First-principles data

Formula	Symmetry	Case	Functional	Remark	Result
trigonal CsTlTe (cesium thallium telluride)	P3m1, No. 156	mercury at the thallium position, 1 in 9	RS-DDH	-	calculated HOMO-LUMO energy gap ΔE$_{HL}$ 0.801 eV; total spin magnetic moment of the cell 1 Bohr magnetons; largest on-site spin moment 0.161 Bohr magnetons
triclinic Ge6 S3 Se1 Te2	P1, No. 1	neutral antisite selenium on the tellurium sublattice (site 1 of 2), 24-atom cell	PBEsol	-	calculated HOMO-LUMO energy gap ΔE$_{HL}$ 0.146 eV
cubic tungsten(VI) oxide	-	copper at the tungsten position, 1 in 8	HSE06	doubtful: the moment doesn't fit the electron count, so bands are partly filled on this k-mesh	calculated HOMO-LUMO energy gap ΔE$_{HL}$ 0.000 eV; total spin magnetic moment of the cell 0.750 Bohr magnetons; largest on-site spin moment 0.075 Bohr magnetons
orthorhombic Cd$_{4}$Hg$_{3}$Te$_{7}$ (cadmium mercury telluride)	Imm2, No. 44	-	vdW-DF3-opt1	-	calculated HOMO-LUMO energy gap ΔE$_{HL}$ 0.000 eV
tetragonal TlCuMnSe$_{2}$ (thallium copper manganese selenide)	I-4m2, No. 119	neutral missing selenium atom, 25-atom cell	PBEsol	not the ground state; doubtful: the moment doesn't fit the electron count, so bands are partly filled on this k-mesh	calculated HOMO-LUMO energy gap ΔE$_{HL}$ 0.000 eV
antiperovskite Ba$_{3}$SnO	-	selenium at the oxygen position, 1 in 8	HSE06	-	calculated HOMO-LUMO energy gap ΔE$_{HL}$ 0.000 eV
rhombohedral ordered Sn$_{0.0625}$Ge$_{0.5625}$Si$_{0.375}$	R3m, No. 160	-	LDA	-	calculated HOMO-LUMO energy gap ΔE$_{HL}$ 0.140 eV
rhombohedral C2 Mg1 Mn1 O6	R-3, No. 148	iron at the manganese position, 1 in 4	DSH	-	calculated HOMO-LUMO energy gap ΔE$_{HL}$ 7.547 eV; total spin magnetic moment of the cell 19 Bohr magnetons; largest on-site spin moment 4.697 Bohr magnetons
triclinic CaGe$_{2}$O$_{5}$	-	zinc at the germanium position (site 3 of 3), 1 in 8	DD-RSH-CAM	-	calculated HOMO-LUMO energy gap ΔE$_{HL}$ 3.219 eV; total spin magnetic moment of the cell 2 Bohr magnetons; largest on-site spin moment 0.682 Bohr magnetons
MgZnBi	-	neutral Zn vacancy in a sheet, 24-atom cell	r2SCAN	-	calculated HOMO-LUMO energy gap ΔE$_{HL}$ 0.000 eV
Ruddlesden-Popper K$_{3}$Ni$_{2}$F$_{7}$	-	neutral missing fluorine atom (site 2 of 3), 24-atom cell	r2SCAN-L	not the ground state	calculated HOMO-LUMO energy gap ΔE$_{HL}$ 0.074 eV
rhombohedral As4 Ga4 In1 N1	R3m, No. 160	aluminum at the gallium position (site 1 of 4), 1 in 16	PBEsol	-	calculated HOMO-LUMO energy gap ΔE$_{HL}$ 0.000 eV
rhombohedral Y$_{3}$Sc$_{2}$Al$_{2}$N$_{7}$ (yttrium scandium aluminum nitride)	R-3m, No. 166	zirconium at the yttrium position (site 2 of 2), 1 in 9	optB88-vdW	-	calculated HOMO-LUMO energy gap ΔE$_{HL}$ 0.000 eV
GeTe	P4/m	-	r2SCAN	-	calculated HOMO-LUMO energy gap ΔE$_{HL}$ 0.000 eV
zinc aluminate spinel	Fd-3m, No. 227	iron at the aluminum position, 1 in 16	PBEsol	-	calculated HOMO-LUMO energy gap ΔE$_{HL}$ 0.754 eV
orthorhombic As1 Nb2 P2 Ta1	Imm2, No. 44	neutral interstitial arsenic, 48-atom cell	HSE06	-	calculated HOMO-LUMO energy gap ΔE$_{HL}$ 0.000 eV
orthorhombic Zr$_{6}$O$_{11}$ (zirconium oxide)	Pmm2, No. 25	niobium at the zirconium position (site 3 of 6), 8.33% Nb	CAM-B3LYP	-	calculated HOMO-LUMO energy gap ΔE$_{HL}$ 4.016 eV; total spin magnetic moment of the cell 1 Bohr magnetons; largest on-site spin moment 0.561 Bohr magnetons
rhombohedral Cd3 Hg1 S2 Se2	R3m, No. 160	-	PBEsol	-	calculated HOMO-LUMO energy gap ΔE$_{HL}$ 0.159 eV
monoclinic B1 Ba1 Se4 Y1	P2$_{1}$/m, No. 11	chlorine at the selenium position (site 1 of 3), 1 in 16	PBEsol	-	calculated HOMO-LUMO energy gap ΔE$_{HL}$ 0.130 eV
monoclinic Cd4 S1 Se7 Zn4	Pm, No. 6	thallium at the cadmium position (site 4 of 4), 1 in 8	HSE06	-	calculated HOMO-LUMO energy gap ΔE$_{HL}$ 0.000 eV
orthorhombic ordered Sn$_{0.375}$Ge$_{0.375}$Si$_{0.25}$	Pmm2, No. 25	manganese at the silicon position (next to 2 Ge and 2 Sn), 1 in 8	LDA	doubtful: the moment doesn't fit the electron count, so bands are partly filled on this k-mesh	calculated HOMO-LUMO energy gap ΔE$_{HL}$ 0.000 eV
monoclinic Cr1 Mg1 O7 P2	C2, No. 5	arsenic at the phosphorus position, 25% As	r2SCAN	-	calculated HOMO-LUMO energy gap ΔE$_{HL}$ 1.423 eV
rhombohedral Cd1 Cs1 N3 O6	R3, No. 146	neutral missing nitrogen atom, 33-atom cell	PBEsol	-	calculated HOMO-LUMO energy gap ΔE$_{HL}$ 0.574 eV
rhombohedral gallium(II) sulfide	R-3m, No. 166	chromium at the sulfur position, 12.5% Cr	LDA	-	calculated HOMO-LUMO energy gap ΔE$_{HL}$ 0.000 eV